[rMS-RPBEl] AgTlS2 (R-3m, rhombohedral): density of states within about 0.2 eV of the Fermi level = 0.465 states/eV per atom, mean Fermi velocity = 4.414 10⁵ m/s
[mTASK] NbMo2S3Se3 (Cm, monoclinic): density of states within about 0.2 eV of the Fermi level = 0.283 states/eV per atom
[OFR2] alpha-TiPt: density of states within about 0.2 eV of the Fermi level = 0.945 states/eV per atom, mean Fermi velocity = 3.388 10⁵ m/s
[PBEsol] Pt2NiAl3 (P-4m2), at 12 GPa: density of states within about 0.2 eV of the Fermi level = 0.469 states/eV per atom
[PBEsol] Fe2IrRh3Pt3 (Cm), +1% biaxial strain in the (010) plane (remark: not the ground state): density of states within about 0.2 eV of the Fermi level = 1.249 states/eV per atom, spin polarisation near the Fermi level = 5.12 %, largest spin moment on one atom = 2.920 μB, energy relative to the unstrained cell = 3.000 meV/atom, mean in-plane stress, positive in tension = 3.282 GPa
[WC] FePd2Ni (P2/m), at 8 GPa: density of states within about 0.2 eV of the Fermi level = 0.941 states/eV per atom, mean Fermi velocity = 3.116 10⁵ m/s, spin polarisation near the Fermi level = -69.20 %, largest spin moment on one atom = 3.034 μB
[MS-B86bl] SrMg2InGe (I4mm, tetragonal): density of states within about 0.2 eV of the Fermi level = 0.270 states/eV per atom
[PBEsol] NaBaCdAs (P4/nmm): density of states within about 0.2 eV of the Fermi level = 0.439 states/eV per atom, elastic constant C11 = 37.89 GPa, elastic constant C12 = 24.35 GPa, elastic constant C13 = 19.66 GPa, elastic constant C33 = 34.63 GPa, elastic constant C44 = 10.48 GPa